Task: estimate the LDA result for Mo3Ni [Pm-3n].
Answer: ΔEf 0.02 eV/atom

Q: What does r²SCAN give for Mg2O3Zn [C2/c]?
A: The calculated band-gap energy is 3.43 eV.

Q: What does optB88-vdW give for PdPbF6 [R-3]?
A: The volume is 15.4 Å3/atom.

Q: What does PET-MAD-S 1.6 (machine-learned potential) give for AsMg2P3Sn2 [C2] (+1.5% biaxial strain in the (001) plane) (remark: without LO-TO splitting)?
A: The maximum zone-center phonon frequency (no LO-TO splitting) is 342 1/cm.

Task: estimate the LDA result for Mg2AgAl [P63/mmc] (remark: doubtful: it includes the strain energy of another functional's geometry).
Answer: ΔEf -0.13 eV/atom

Task: estimate the PBEsol+D3(BJ) result for SrCu4Ag [R3m] (remark: doubtful).
Answer: alloy formation enthalpy from the F-43m parent compounds SrAg5 and SrCu5 40.28 meV atom⁻¹

Task: estimate the PBEsol result for Ti4Ru3Al [P4/mmm].
Answer: electronic DOS in a window of about ±0.2 eV centered on the Fermi energy 0.644 states/eV per atom, isotropic shear modulus μ (Hill approximation) 88.17 GPa, E_VRH 229.3 GPa, C11 345.4 GPa, C12 115.8 GPa and C13 145.6 GPa

Task: estimate the LDA+SOC result for K2AgIrH6 [P-3m1].
Answer: compression modulus 27 GPa

Q: What does HSE12 give for MgOSc3 [Pm-3m]?
A: The calculated band-gap energy is 0.00 eV.

Task: estimate the PET-MAD-S 1.6+D3(BJ) (machine-learned potential) result for P2Te3 [C2/m].
Answer: compression modulus 24 GPa

Task: estimate the r²SCAN result for LuOPZn [R-3m] (-2.4% uniaxial strain along [1-100], other dimensions held).
Answer: E(ε) − E(0) 6.089 meV atom⁻¹ and uniaxial stress (tension positive) -5.272 GPa

In the lab, BeO (P63mc) shows a band gap of 10.5 eV (300 K, average over anisotropy).
Task: estimate the PBEsol result for beryllium oxide [P63/m].
Answer: calculated direct band gap 6.458 eV

Q: What does PBEsol give for hexagonal perovskite cesium magnesium chloride?
A: The C33 is 54.99 GPa, the C44 is 2.56 GPa, the Poisson's ratio (Hill) is 0.312, the longitudinal wave velocity of the polycrystalline aggregate is 2.846 km s⁻¹, the shear sound speed (polycrystalline) is 1.487 km s⁻¹ and the θD^el is 164.0 K.

Task: estimate the PBEsol result for rutile tin dioxide [P42/mnm] (-1% biaxial strain in the (110) plane).
Answer: E(ε) − E(0) 4.306 meV atom⁻¹ and average in-plane stress (tensile positive) -5.371 GPa

Q: What does rigid-ion Morse (force field) give for ordered Mg0.75Zn0.25O [Pm-3m] (at 20 GPa)?
A: The volume is 8.6 Å3/atom.

Q: What does r²SCAN give for C2GaInSc4 [P-6m2]?
A: The electronic DOS in a window of about ±0.2 eV centered on the Fermi energy is 0.454 states/eV per atom.

Q: What does r²SCAN give for CdNaSe2Tl [C2/m] (on the lattice of NaTlCdTe2) (remark: without LO-TO splitting)?
A: The maximum zone-center phonon frequency (no LO-TO splitting) is 158 1/cm.

Q: What does SevenNet-0 (machine-learned potential) give for L12 NiPt3?
A: The volume is 14.6 Å3/atom.

Q: What does HISS give for ordered In0.25Al0.75N [Pmm2]?
A: The calculated direct band gap is 4.268 eV.

Q: What does RPA@r2SCAN give for KYSe2 [R3m]?
A: The ΔEf is -2.03 eV/atom.

Task: estimate the r2SCAN+rVV10 result for Cl4ORu4S3 [P3m1] (remark: doubtful; without LO-TO splitting).
Answer: maximum zone-center phonon frequency (no LO-TO splitting) 472 1/cm

Q: What does PBEsol give for BrClF4K6 [C2/m]?
A: The isotropic shear modulus μ (Hill approximation) is 11.04 GPa, the E_VRH is 28.46 GPa, the maximum zone-centre vibrational frequency of the computational cell is 234.9 1/cm, the alloy formation enthalpy from the Immm parent compounds K3F2Br and K3F2Cl is 1.707 meV atom⁻¹, the Poisson's ratio (Hill) is 0.289 and the longitudinal wave velocity of the polycrystalline aggregate is 3.909 km s⁻¹.

Q: What does HSE06 give for AsAuSr2 [R3m]?
A: The calculated direct band gap is 0.931 eV and the harmonic average of the effective mass of holes over crystal directions is 1.232 mₑ.

Task: estimate the BLYP+D3(BJ) result for NaRbS2Zn [C2/c].
Answer: ΔEf -1.44 eV/atom

Q: What does r²SCAN give for AsCl5Fr2 [I4mm]?
A: The static relative permittivity is 6.7.

Task: estimate the PBEsol result for NaRhSe2 [P-3m1].
Answer: conduction-band effective mass 0.25 mₑ

Q: What does HSE06 give for Ru5W [P-62m]?
A: The volume is 13.6 Å3/atom.

Task: estimate the PBEsol result for Tl2PbICl3 [Cm].
Answer: ΔEf -0.97 eV/atom

Task: estimate the r²SCAN result for Ga4Al3P4As3 [R3m].
Answer: ΔEf -0.57 eV/atom

Q: What does r²SCAN give for CaAuAs [P-6m2] (+3% uniaxial strain along [1-100])?
A: The electronic DOS in a window of about ±0.2 eV centered on the Fermi energy is 0.224 states/eV per atom, the average vF is 4.315 10⁵ m/s, the E(ε) − E(0) is 5.322 meV atom⁻¹ and the uniaxial stress (tension positive) is 2.414 GPa.

Q: What does HSE06+D3(BJ) give for AuTe2Y [R3m]?
A: The min. optical phonon freq. at Γ (imag. as negative) is 20.60 1/cm.

Task: estimate the LDA result for Hf3ZrCN3 [Pm-3m].
Answer: ΔEf -1.92 eV/atom